Calculated properties

1. TiZnN$_{2}$ (space group I-42d, No. 122): r2SCAN + spin-orbit coupling r2SCAN gap with the coupling 1.98 eV
2. Ba$_{2}$NiP$_{2}$O$_{8}$ (space group P2$_{1}$/c, No. 14): r2SCAN+U electrons per atom (filled shells, Ba 5p) 5.9, band centre from the valence band top (filled shells, Ba 5p) -10.37 eV, electrons per atom (filled shells, Ni 3d) 8.2, band centre from the valence band top (filled shells, Ni 3d) -2.29 eV, electrons per atom (filled shells, P 3p) 1.1, band centre from the valence band top (filled shells, P 3p) -4.80 eV
3. UCm$_{6}$O$_{12}$ (space group R-3, No. 148): r2SCAN shifted to the HSE06 gap refractive index at 589 nm (across c) 2.19, refractive index at 589 nm (along c) 2.16
4. ZnNi$_{2}$Ti$_{5}$Zr$_{2}$ (space group P4/mbm, No. 127): DFT (r2SCAN) electrons per atom (filled shells, Zr 4d) 3.2, band centre from the Fermi level (filled shells, Zr 4d) -1.47 eV, electrons per atom (filled shells, Ti 3d) 2.9, band centre from the Fermi level (filled shells, Ti 3d) -1.55 eV, electrons per atom (filled shells, Ni 3d) 8.7, band centre from the Fermi level (filled shells, Ni 3d) -2.95 eV
5. Sc$_{3}$Li$_{4}$SbS$_{8}$ (space group R-3m, No. 166): DFT (r2SCAN) r2SCAN gap without the coupling 1.27 eV
6. RuMoTaTi (space group F-43m, No. 216): DFT (r2SCAN) unscreened plasma energy of free electrons 5.84 eV, lowest plasmon 10.89 eV, sunlight absorbed by an opaque piece 38 %, daylight through a 10 nm film 14 %, mean interband ε2 from 800 to 2500 nm 32
7. Cu$_{2}$ScLaGe$_{2}$ (space group P-3m1, No. 164): DFT (r2SCAN) formation energy -0.7 eV per atom
8. SnCr$_{2}$ZnO$_{6}$ (space group R3, No. 146): r2SCAN+U mean Bader basin volume (Zn) 9.2 Å³, mean Bader basin volume (Cr) 7.8 Å³, mean Bader basin volume (Sn) 10.2 Å³, mean Bader basin volume (O) 11.7 Å³
9. Cu$_{2}$NaRb$_{3}$Cl$_{8}$ (space group C2/m, No. 12): r2SCAN+rVV10 electron effective mass 7.90 electron masses
10. RuFe$_{2}$Nb (space group F-43m, No. 216): DFT (r2SCAN) states at the Fermi level per eV per atom of its element (Nb 4d) 0.44, states at the Fermi level per eV per atom of its element (Fe 3d) 0.22, states at the Fermi level per eV per atom of its element (Ru 4d) 0.25
11. GaPd$_{6}$As (space group P4/mmm, No. 123): DFT (r2SCAN) elastic constant (C11) 214 GPa, elastic constant (C12) 154 GPa, elastic constant (C13) 155 GPa, elastic constant (C33) 210 GPa, elastic constant (C44) 64.4 GPa, elastic constant (C66) 63.9 GPa
12. Zn$_{2}$Pd$_{7}$Ca$_{3}$ (space group R-3m, No. 166): DFT (r2SCAN) mean Bader basin volume (Ca) 14.0 Å³, mean Bader basin volume (Pd) 21.3 Å³, mean Bader basin volume (Zn) 13.6 Å³
13. Ag$_{3}$Pd$_{12}$Ti (space group P4/mmm, No. 123): DFT (r2SCAN) states at the Fermi level 0.98 per eV per atom
14. Ru$_{2}$Y$_{2}$Si (space group C2/c, No. 15): DFT (r2SCAN) mean interband ε2 from 800 to 2500 nm 37
15. Mn$_{12}$Zr$_{2}$P$_{7}$ (space group P-6, No. 174): DFT (r2SCAN) states at the Fermi level 0.36 per eV per atom
16. Rh$_{3}$FeTi$_{4}$ (space group P4/mmm, No. 123): DFT (r2SCAN) formation energy -0.7 eV per atom
17. Na$_{3}$VBO$_{7}$P (space group P2$_{1}$/m, No. 11): r2SCAN+U magnetisation 0.15 T
18. Sc$_{5}$Ge$_{3}$S (space group P6$_{3}$/mcm, No. 193): DFT (r2SCAN) field gradient Vzz (Ge) 8.32 ×10²¹ V/m², field gradient's asymmetry (Ge) 0.04, quadrupole coupling size (Ge) 39.4 MHz, highest NQR line (Ge) 6.57 MHz, field gradient Vzz (S) -1.86 ×10²¹ V/m², field gradient's asymmetry (S) 0.00
19. NH$_{4}$WCl$_{6}$ (space group C2/c, No. 15): r2SCAN+U+rVV10 shifted to the HSE06 gap refractive index at 589 nm (along c) 2.35, refractive index at 589 nm (along b) 2.37, refractive index at 589 nm (perpendicular to the bc plane) 2.53
20. Ag$_{6}$BaSe$_{4}$ (space group P-6m2, No. 187): DFT (r2SCAN) wavelength (dip in reflectance) 750 nm, reflectance (dip in reflectance) 28 %
21. Co$_{2}$MgF$_{6}$ (space group R3, No. 146): r2SCAN+U magnetic moment 0.0 μB per atom
22. PtPdBaAs$_{2}$ (space group I4/mmm, No. 139): DFT (r2SCAN) mean Bader basin volume (Ba) 23.9 Å³, mean Bader basin volume (Pd) 20.6 Å³, mean Bader basin volume (Pt) 22.3 Å³, mean Bader basin volume (As) 19.4 Å³
23. Cu$_{2}$NiY$_{8}$ (space group C2/m, No. 12): DFT (r2SCAN) theoretical band gap 0.0 eV
24. CrCs$_{2}$Te$_{3}$O$_{12}$ (space group R-3m, No. 166): DFT (r2SCAN) distance to the next valence band of its spin 0.17 eV